Calculated properties

formula, case, functional, remark, result
reaction of H3PO4 with Si(OH)F2–OSiH3 (model compound for SiO2) that cleaves the Si–O linkage in aqueous solution, "associative pathway, 3 additional explicit waters, etchant concentration 1 mol/L", PBE0-D3(BJ)/SMD//B3LYP-D4, this method missed its lab check, "ΔG‡ at 25 °C (maximum rise in G from the reactants or any prior minimum) 49.0 kJ/mol; log10 k (Eyring, per bond, k in s⁻¹, 25 °C, 1 M etchant) 4.2"
W/WO2/W sandwich with bcc (110) leads and ~7 Å of melt-quenched WO2, "minimum-energy sample out of 3 small ones, bottom layer first, close-packed directions ∥", LDA + Landauer transport, the same calculation in r2SCAN missed its lab check on sharp joins of pure metals; a learned potential made the glass; the film has reacted with the leads; its magnetic state is unsure, resistance-area product 6.88 fΩ m²; mean electron reflection probability 86.4 %; Landauer conductance per unit cross-sectional area 0.1256 ×10¹⁵ S/m²
CCHCHC adsorbate on Ru(10-15), -, rev-vdW-DF2, -, shortest adsorbate-to-substrate C–Ru bond distance 2.04 Å; longest C-C bond length in the adsorbate 1.45 Å; length of the longest C-H bond within the adsorbed species 1.10 Å
isolated system of one neutral carbon atom and one neutral iridium atom, "state: lowest found, energy reference: free atoms", scalar-relativistic PBE0, not checked against measurements, V(r = 0.2 Å) 7285.3 eV; V(r = 0.25 Å) 4467.1 eV; V(r = 0.3 Å) 2919.3 eV; V(r = 0.35 Å) 1967.2 eV; V(r = 0.4 Å) 1360.8 eV; V(r = 0.45 Å) 967.9 eV
amorphous Ga2O3, "O atom (bonded to 3 Ga; 3.85 Å from the defect) at interstitial H (charge +1; as a hydroxyl; nearest metals Ga at 2.4 Å, Ga at 2.5 Å, Ga at 2.6 Å, Ga at 2.6 Å and Ga at 2.7 Å)", HSE06 on r²SCAN geometries, such values missed their lab check; a learned potential made the glass, electric quadrupole coupling constant C_Q of the O-17 nucleus 4.86 MHz
Ga adatom on free-standing 1L 1H-WSe2 with one V_W point defect, -, rev-vdW-DF2 on r²SCAN+rVV10 geometries, the same calculation in r2SCAN+rVV10 missed its lab check, "binding strength at the deepest site, measured from the isolated atom (positive if bound) 4.16 eV; energy at the most stable site relative to an adatom on the pristine sheet -3.40 eV"
gas-phase reaction IrCp(C2H4)2 → Ir(C2H4)2 + Cp, -, PBE0-D3(BJ), -, "min. d(Ir-C) to the dissociating ligand, reactant structure 2.180 Å; longest Ir-C bond length to the leaving ligand in the reactant 2.259 Å; total bond order to the leaving ligand (Wiberg-Mayer analysis) 1.27; QTAIM charge of the leaving ligand in the reactant -0.21 e; electronic bond dissociation energy without fragment relaxation 530 kJ/mol"
gaseous AlCl2(Me-amd), "name: dichloro(N,N'-dimethylacetamidinato)aluminium", r²SCAN-D4//ωB97X-D3(BJ), not checked against measurements, vertical ionization energy 8.38 eV; adiabatic ionisation energy 8.07 eV
gas-phase ion-pair formation e⁻ + Te(vinyl)Cl → TeCl⁻ + C2H3⁺ + e⁻, -, PBE0-D3(BJ)//ωB97X-D3(BJ), not checked against measurements, 0 K thermochemical threshold energy 9.04 eV
gas-phase electron-impact dissociative ionization Cu(PH3) + e⁻ → PH3⁺ + Cu + 2e⁻, -, PBE0-D3(BJ)//ωB97X-D3(BJ), not checked against measurements, 0 K thermochemical threshold energy 10.21 eV
2H-AlN, "missing aluminum atom next to interstitial hydrogen, charge -1, spin 1/2, about Cs symmetry, nucleus: N with 3 Al at 1.87 Å, with the most spin", PBEsol on HSE06 geometries, -, isotropic ¹⁴N hfcc 16.9 MHz; ¹⁴N anisotropic hyperfine constant b (A∥ = a + 2b) 26.1 MHz; ¹⁴N quadrupole coupling constant e²qQ/h 3.64 MHz; site spin magnetisation (Voronoi-cell integration) 0.565 electrons
"RuF4(ads) → RuF3(ads) + F(ads) on RuAl(100) (Al termination, C precoverage 7.4 nm⁻²)", 1.07 nm² surface supercell, rev-vdW-DF2, this method missed its lab check on clean surfaces' barriers; the layer has a lower arrangement that the search missed; the surface itself rearranges; the layer rearranges into a lower form than its reference; the search may have missed a lower arrangement of the layer; further bonds break past the saddle, "coverage-induced shift of the transition-state energy from its clean-surface value, both relative to the gas phase 0.12 eV"
polar orthorhombic (Pca21) HfO2 with Al on 6.25% of the cation sites and compensating vacancies on 1.56% of the O sites, "clamped to the polar phase's (111) plane at +1% biaxial strain, in its own lowest orientation, one quasi-random Hf30Al2O63 cell", r²SCAN+rVV10, -, volume/cation 33.15 Å3; mean in-plane stress (tensile positive) 2.7 GPa
WF6/α-cristobalite SiO2(101) with 4.9 F nm⁻², associative (non-dissociative) adsorption at 0.61 nm⁻², ωB97M-V//r²SCAN+rVV10, not checked against measurements, "E_slab+ads − E_slab − E_ads,free -0.30 eV"
the gas-phase ion-pair formation e⁻ + SnMe(SiH3) → Sn(SiH3)⁺ + CH3⁻ + e⁻, -, PBE0-D3(BJ)//ωB97X-D3(BJ), not checked against measurements, 0 K thermochemical threshold energy 9.47 eV
gas-phase DEA reaction ReO2F2 + e⁻ → ReOF2⁻ + O, -, r²SCAN-D4//ωB97X-D3(BJ), not checked against measurements; a ground state's spin is unsure, 0 K thermochemical threshold energy 4.52 eV
F⁻-induced Si-O bond rupture with NH4⁺ present in the Si(OSiH3)3-OH cluster model of SiO2 in aqueous media, "explicit solvation by 3 extra waters, 1 molar etchant in preassociated form, associative channel", PBE0-D3(BJ)/SMD//B3LYP-D4, this method missed its lab check; the change with temperature is unreliable, base-10 logarithm of the per-bond Eyring rate in s⁻¹ at 80 °C and a pre-associated etchant concentration of 1 mol L⁻¹ 0.5
gas-phase reaction Si(NMe2)3(OtBu) → Si(NMe2)2(OtBu) + NMe2, -, PBE0-D3(BJ), not checked against measurements, BDE at 298 K 393.2 kJ/mol; molar reaction entropy Δ_rS_m at 298 K and 1 bar 214 J/(mol K)
gaseous Pt(PF3)3, name: tris(trifluorophosphine)platinum, ωB97M-V//ωB97X-D3(BJ), not checked against measurements, vertical ionization energy 9.65 eV; adiabatic ionisation energy 8.40 eV; electron affinity (vertical) 1.22 eV; electron affinity E(optimized neutral) − E(optimized anion) 1.64 eV; VDE (anion) 2.00 eV
CO2(a) → CO(a) + O(a) on the Si-terminated (110) face of Mo5Si3, -, optB88-vdW//rev-vdW-DF2, not checked against measurements, "reaction energy E_rxn, non-interacting separate adsorbates -1.46 eV"
"CH3CCHCCH2* dissociation into CH2CCHCCH2* + H* on ScSi(010) (Sc/Si termination, c < a < b setting)", -, RPBE//rev-vdW-DF2, not checked against measurements, "reaction energy E_rxn, non-interacting separate adsorbates 0.15 eV"
"wurtzite AlN alloyed with Mg and Ta at 25% and 12.5% of the cation sites, respectively", "(0001) film, εxx = εyy = -2%, single SQS cell (Al30Mg12Ta6N48)", r2SCAN meta-GGA, the same calculation in r2SCAN+rVV10 missed its lab check, thickness-mode electromechanical coupling coefficient kt² 6.9 %
bare Mo(110) surface, "Ru atom (bonded to 7 C, and to 4 Mo of the surface) of intact adsorbed (2,4-dimethylpentadienyl)(ethylcyclopentadienyl)ruthenium, adsorbed at a surface density of 0.89 × 10¹⁴ per cm²", PBEsol ΔSCF on r²SCAN+rVV10 geometries, "its lab check passed, but had no case like this; partly dissociated, with a bond stretched by over 18%; its calibration, in a metal, may not carry over; less sure for a transition metal in a compound", "EB(Ru 3d5/2) (EF = 0, calibrated to one experimental line) 279.74 eV"
O vacancy holding one H in amorphous In-Zn oxide (In:Zn = 1:3), "charge state -1, H bonded to In (1.73 Å) and Zn (1.73 Å), closest O 2.23 Å away from H", r2SCAN meta-GGA, a learned potential made the glass; this method's wavenumbers just missed their lab check, largest harmonic wavenumber of the hydrogen vibrations 1901 1/cm; q_Bader(H) -0.39 e